Calculated properties

## AgCu2Sn intermetallic in Amm2, no. 38, biaxially strained by -1.5% in the (100) plane
DFT (PBEsol) results
remark: doubtful
strain perpendicular to the (100) plane: 1.631 %